Calculated properties

crystal, symmetry, functional, C33 [GPa], C44 [GPa], C66 [GPa]
cubic CeRu4Sb12, Im-3, GGA-PBE, 196, 45.5, 45.5
CaZn2, Imma, LAK, 67.8, 24.0, 16.8